First-principles data

crystal & symmetry & case & functional & remark & result \\
\hline
amorphous InGaZnO$_4$ with a low mass density of 5.53 g cm⁻³ & - & Ga atom (bonded to 5 O; 2.85 Å from the defect) at interstitial H (charge -1; as a hydroxyl; nearest metals Zn at 2.6 Å, In at 2.8 Å, Ga at 2.9 Å, Ga at 2.9 Å and In at 3.1 Å) & HSE06 on r2SCAN geometries & such values missed their lab check; a learned potential made the glass; it may ionize in a larger cell; metals trap two of the electrons, and in HSE06 such forms are almost never as stable as charge +1 & ⁷¹Ga quadrupole coupling C_Q (eQV_zz/h) -16.6 MHz \\
single copper adatom on Ru(0001) whose surface layer is a quarter Pb & - & - & transition-state theory on r2SCAN+rVV10 with PBEsol's prefactor & not checked against measurements; the slab's magnetism may be an artefact; the added element's arrangement is assumed & single-path hopping rate in the most favorable direction at 25 °C 79 s⁻¹; single-path hopping rate in the most favorable direction at 100 °C 12000 s⁻¹; single-path hopping rate in the most favorable direction at 250 °C 3.6e+06 s⁻¹; single-path hopping rate in the most favorable direction at 400 °C 8.5e+07 s⁻¹ \\
a free-standing (100) film of 12 cation layers cut from monoclinic (P21/c) HfO2 & - & bare & PBEsol on r2SCAN+rVV10 geometries & not checked against measurements & specific surface energy (mean of both faces) 1.81 J/m²; ΔE$_{tot}$ w.r.t. the bulk P21/c phase 256.7 meV per cation; absolute difference in E$_{vac}$ between the top and bottom surfaces 0.00 eV \\
gas-phase reaction CH3N(CH3)CHCH2 → HN(CH3)2 + C2H2 & - & - & ωB97M(2)//PBE0-D3(BJ) & not checked against measurements & enthalpy of reaction at 298 K 161.8 kJ/mol \\
Ga-Zn-O in the amorphous phase (Ga:Zn at. ratio 2:1) & - & Ga atom (bonded to 4 O; 2.80 Å from the defect) at an O vacancy holding two H (charge +2; as one H on metal and a hydroxyl; the missing O was bonded to 3 Ga; nearest metals Ga at 1.6 Å, Ga at 2.0 Å, Ga at 2.3 Å, Zn at 3.1 Å and Ga at 3.2 Å) & r2SCAN & such values missed their lab check; a learned potential made the glass & ⁷¹Ga quadrupole coupling C_Q (eQV_zz/h) -9.5 MHz; quadrupole asymmetry parameter η 0.53 \\
GaAs (F-43m) with S replacing 3.7% of the As atoms (8.1×10²⁰ cm⁻³) & - & periodic charge-neutral doping, pristine r2SCAN lattice constants, SOC not included & HSE06 on r2SCAN geometries & not checked against measurements & E$_F$ relative to the CB edge (undoped host, rigid bands, equal number of added electrons) 0.765 eV; rigid-band density of states at the Fermi level of the undoped host at the same electron concentration 5.6e+21 per eV per cm³ \\
hydrogen-containing amorphous carbon (36 at.% H, cell formula C$_{96}$H$_{54}$) & - & one triplet O2 molecule, one simulation cell's bottleneck, ring of 26 C atoms, centered 1.43 Å from the closest atom of the pristine glass, closest contact O···H = 1.70 Å & PBE0-D3(BJ) on r2SCAN+rVV10 geometries & not checked against measurements; the glass is a bond-switching model; the search can miss sites where the gas takes an electron or reacts & permeation barrier (highest point on the lowest-barrier path through the glass, relative to the free gas) 1.87 eV \\
zinc blende AlN doped with Hf on 18.8% of cation sites, charge-compensated by cation vacancies on 6.25% of cation sites & - & cell and ions relaxed to zero stress, single Al$_{36}$Hf$_9$N$_{48}$ SQS cell & HSE06 on r2SCAN+rVV10 geometries & this method missed its lab check & computed E$_{gap}$ (counting any defect levels) 2.68 eV \\
bare TiN(100) & - & reaction [C5H7O2]* + MoCp2H2 → H* + [C5H7O2]MoH(C5H5)2* (MoCp2H2 = bis(cyclopentadienyl)dihydridomolybdenum) at a full inhibitor layer of acetylacetone (enol) (bound by Hacac → C5H7O2* + ½ H2; 3.4 per nm²), 1.78 nm² cell, gas at 10 Pa & transition-state theory on rev-vdW-DF2//r2SCAN+rVV10 & not checked against measurements; a structure isn't fully relaxed; from a constrained structure, not a true saddle; the final products' energy is unknown; with estimated vibrations & log10 of the site-normalized net reaction rate in s⁻¹ at 150 °C, with competing channels neglected -69.0; log10 of the site-normalized net reaction rate in s⁻¹ at 250 °C, with competing channels neglected -56.0; log10 of the site-normalized net reaction rate in s⁻¹ at 350 °C, with competing channels neglected -47.1 \\
Au2 Y1 & I4/mmm & no grain boundaries, completely diffuse surface scattering, orientation average & PBEsol + a Boltzmann size-effect model & not checked against measurements; its bulk resistivity comes from a calculation that missed its lab check & thin-film resistivity at 295 K and 5 nm thickness 24.6 μΩ cm; thin-film resistivity at 295 K and 10 nm thickness 17.7 μΩ cm; thin-film resistivity at 295 K and 20 nm thickness 13.9 μΩ cm; thin-film resistivity at 295 K and 50 nm thickness 11.6 μΩ cm \\
breakdown of CH$_3$C(CH)O already adsorbed on iridium (211) into CH$_3$CO* and CH* & - & - & harmonic transition-state theory on r2SCAN+rVV10//rev-vdW-DF2 & the same calculation in rev-vdW-DF2 missed its lab check on barriers & log10 k$_{fwd}$ (s⁻¹) at 200 °C 2.0; log10 k$_{fwd}$ (s⁻¹) at 300 °C 3.9; log10 k$_{fwd}$ (s⁻¹) at 400 °C 5.2; 300 °C reverse rate constant per site at unit coverages, log10(k/s⁻¹) -2.1 \\
adsorbed Rh(CH$_2$CHCH$_2$)$_3$ on Rh(111) with preadsorbed O at 10.2 atoms/nm² & - & slab area 1.57 × 10⁻¹⁴ cm² per cell & r2SCAN+rVV10//rev-vdW-DF2 & the same calculation in rev-vdW-DF2 missed its lab check on clean surfaces; it may split as it lands; the slab's lower magnetic state isn't used & ΔE$_{ads}$ relative to the clean surface (positive = weaker adsorption) -0.20 eV \\
bare Mo(110) & - & reaction CHO2* → CHO* + O* at a full inhibitor layer of HCOOH (bound by HCOOH → CHO2* + ½ H2; 7.2 per nm²), 1.54 nm² cell & transition-state theory on r2SCAN+rVV10 & this method missed its lab check on layers' densities and losses; with estimated vibrations & base-10 logarithm of the forward frequency factor in s⁻¹ at 250 °C 13.1; log10 of the forward reaction rate constant in s⁻¹, T = 250 °C -2.9 \\
gaseous GeH3 & - & name: germyl radical & CCSD(T)//ωB97X-D3(BJ) & not checked against measurements & IE_v 8.72 eV; adiabatic ionization energy 7.97 eV; E(neutral) − E(anion) with both at the neutral equilibrium geometry 1.03 eV; EA_adiab 1.61 eV; anion vertical detachment energy 2.15 eV \\
gas-phase reaction RuCpMe(CO)2 → RuCpMe(CO) + CO & - & - & a collision-limit estimate on ωB97M(2)//PBE0-D3(BJ) & not checked against measurements & upper-bound log10 k(p→∞) at 200 °C, with k in s⁻¹ -4.7; upper-bound log10 k(p→∞) at 300 °C, with k in s⁻¹ -0.7; upper-bound log10 k(p→∞) at 400 °C, with k in s⁻¹ 2.2 \\
thin-film AlN(0001) capacitor (wurtzite phase, NbO$_2$-terminated SrNbO$_3$(001) electrodes, short-circuited) & - & monodomain film of 8 cation layers, SrNbO$_3$ in the cubic perovskite structure strained to match it, abrupt interfaces & PBEsol on r2SCAN+rVV10 geometries & the same calculation in HSE06 missed its lab check; the electrode is strained by up to 5.7%; an electrode reconstructed & electron barrier Φ$_e$ at the interface with negative bound polarization charge 2.07 eV; electron injection barrier at the electrode to which the polarization points 1.73 eV; hole barrier Φ$_h$ at the interface with negative bound polarization charge 2.14 eV; E$_F$ − E$_V$ at the interface that the polarisation points towards 2.48 eV \\
interstitial C inside the layer in free-standing monolayer InSe & - & - & r2SCAN+rVV10 & - & charge state with the lowest formation energy at midgap E$_F$ 0.00 e \\
dissociative electron attachment to gas-phase OsO$_2$Cl$_2$ yielding OsOCl$_2$⁻ + O & - & - & B2GP-PLYP-D3(BJ)//ωB97X-D3(BJ) & not checked against measurements & thermochemical reaction threshold ΔE(0 K) 2.68 eV \\
clean AlN(10$\bar{1}$0) slab & - & Mo atom (in ClMoO2; bonded to 2 O and Cl, and to 2 N of the surface) of reacted MoO2Cl2 (split into ClMoO2 (on Al and N) and Cl (on Al)), at a coverage of 1.08/nm² & r2SCAN on r2SCAN+rVV10 geometries & other products may be lower & net Bader charge of the molybdenum atom in the ground state 2.45 e \\
the reaction PH* → H* + P* on Co/Si-terminated CoSi(100) & - & - & rev-vdW-DF2 & not checked against measurements & reaction energy E$_{rxn}$, non-interacting separate adsorbates -0.08 eV \\
5-atom cobalt cluster on the α-cristobalite SiO$_2$(101) surface functionalized with 4.9 Si-CH$_3$ groups/nm² & - & most stable three-dimensional or standing geometry & r2SCAN+rVV10 & - & d$_{min}$(Co-Co) in the cluster 2.23 Å; shortest distance to a surface H atom 1.79 Å; overall charge state of the cluster from Bader charge analysis 0.08 e; Hirshfeld net spin population N↑ − N↓ of the cluster 10.9 Bohr magnetons; cluster–support adhesion energy, E$_{adh}$ (gas-phase cluster fixed in the adsorbed geometry as reference, positive for binding) 1.03 eV \\
Si(CH$_3$)(OH)$_2$–OSiH$_3$ + H$_3$PO$_4$·H$_3$O⁺ (aqueous Si–O cleavage, low-k OSG cluster model) & - & microsolvated by 3 additional waters, 1 M etchant with its components preassociated, direct no-adduct channel other than the lowest identified & LC-ωPBE-D3(BJ)/SMD//B3LYP-D4 & this method missed its lab check & effective activation Gibbs energy at 25 °C (maximum rise above the lowest preceding minimum, reactants included) 68.8 kJ/mol \\
Si (elemental silicon) & Fd$\bar{3}$m & ordered substitutional alloy with Pb occupying 1/16 of the Si sites, neutral Si$_{15}$Pb supercell, space group F$\bar{4}$3m, (111)[11$\bar{2}$] shear, all other stress components relaxed & RPBE & not checked against measurements; earlier instabilities weren't tested & ideal shear strength (first maximum of the true stress) 6.30 GPa; critical engineering shear strain at the stress peak 28 %; change in ideal shear strength relative to the pure host -19.3 % \\
ZrO$_2$ (zirconium(IV) oxide) & Pca2$_1$ & interstitial Mg, optimal growth conditions for doping, Mg at -0.58 eV on a chemical-potential scale where the pure element is 0 & r2SCAN with HSE06 band edges + a polaron self-interaction correction & a lower state may be missing; not checked against measurements & formation energy in the +1 charge state with the Fermi level at the valence band maximum -0.27 eV \\
4H-carborundum & - & pair made of interstitial F and an O-for-C substitution, lowest-energy configuration for each charge state & DD-r2SCAN & not checked against measurements & relaxation volume of the defect with charge +1, electron chemical potential at the VBM 9.4 Å3; trace of the relaxation volume tensor for q = +1, E$_F$ at the CBM 9.9 Å3; linear strain dependence of the formation energy under in-plane biaxial tension on (001), defect charge +1, Fermi level pinned at the valence band edge -268 meV/%; rate of change of the formation energy with uniaxial-stress tensile strain along [100], q = +1, Fermi energy at the valence band edge, lowest value over orientations -158 meV/%; formation energy change per unit tensile strain under [100] uniaxial stress, highest value over orientations, q = +1, E$_F$ at the valence band maximum -5 meV/% \\
wurtzite beryllium monoxide & - & P-for-O substitution, charge q = 0, spin moment 1 μ$_B$, orientationally averaged & HSE06 (partly with r2SCAN force constants) + T-matrix and Boltzmann transport & the same calculation in r2SCAN missed its lab check; leaves out scattering by the defect's spin or reorientation; the change in the bonds probably reaches beyond the atoms calculated; from a small supercell, whose images affect the defect strongly & lattice heat conductivity for 1 × 10¹⁷ defects per cubic centimetre at 300 K 382 W/mK; lattice thermal conductivity at 300 K for a defect concentration of 1 × 10¹⁸ cm⁻³ 374 W/mK; lattice thermal conductivity κ$_l$ (300 K, 1e19 defects/cm³) 315 W/mK; lattice thermal conductivity (LTC) with 1 × 10^20 defects/cm^3 at T = 300 K 149 W/mK; phonon thermal conductivity at 300 K and a defect density of 1 × 10²¹ cm⁻³ 42.2 W/mK \\
beta-trisilicon tetranitride & - & interstitial Ti, N↑ − N↓ equivalent to 2 μB at q = 0 and 1 μB at q = -1, higher-lying local minimum at q = -1 & r2SCAN & one charge is never the lowest (negative U); such values missed their lab check & luminescence band width at 0 K for capture of a hole by the defect with charge -1 0.51 eV \\
clean α-Al$_2$O$_3$(0001) surface & - & Cl atom (bonded to Al of the surface) of reacted NbCl5 (split into Cl4Nb (on Al and O) and Cl (on Al)), at a coverage of 0.73/nm² & r2SCAN ΔSCF on r2SCAN+rVV10 geometries & not checked against measurements; other products may be lower & Cl 2p3/2 binding energy shift relative to the average over inequivalent Cl atoms bonded to Nb in gas-phase NbCl$_5$ -2.86 eV; initial-state part of the Cl 2p3/2 shift (relative to Cl bonded to Nb in gaseous NbCl5, the mean over its unlike such atoms) -2.66 eV; final-state (screening) part of the Cl 2p3/2 shift (relative to Cl bonded to Nb in gaseous NbCl5, the mean over its unlike such atoms) -0.20 eV \\
the reaction CH2C(C)CH2* → CH2CC* + CH2* on Al-terminated RuAl(100) & - & - & rev-vdW-DF2 & - & C–C separation in the transition state of the bond undergoing scission 2.25 Å; magnitude of the TS imaginary frequency with the slab atoms held fixed 382 cm^-1; net Bader charge of the adsorbate at the transition state -2.88 e; ZPE difference between transition state and initial state -0.12 eV \\
amorphous In-Ga-Zn-O (In:Ga:Zn = 1:1:4) & - & O atom (bonded to 2 In and 2 Zn at 2.02 to 2.30 Å), defect-free, melt-quenched sample 2 & LAK on r2SCAN geometries & such values missed their lab check; a learned potential made the glass; the sign means little, as η is near 1 & oxygen-17 quadrupolar coupling C_Q 3.06 MHz \\
gas-phase bond fission of TiCl$_2$(OH)$_2$ yielding TiCl(OH)$_2$ + Cl & - & - & B2GP-PLYP-D3(BJ)//ωB97X-D3(BJ) & not checked against measurements & dissociation energy at 0 K 4.11 eV \\
Si$_{32}$C$_{16}$O$_{48}$H$_{32}$ model of organosilicate glass (SiCOH) in which one bridge in four is CH$_2$ & - & reaction Si-C + NH3 → Si-NH2 + H-C of one molecule with one Si-C bond, site selected as typical, Si–C distance 1.87 Å, first shell of 2 O and 2 C for the attacked Si, 2 H and 2 Si for the leaving C, Si–C–neighbor angles 108°, 108°, 120° & r2SCAN+rVV10 & the glass is a bond-switching model & ΔE$_{ZPE}$ (free gas + empty glass → pre-reactive complex) 0.08 eV; ZPE of the transition state minus that of the free gas and the empty glass -0.03 eV; ΔE$_{ZPE}$ for the reaction (starting from the free gas and the empty glass) 0.10 eV \\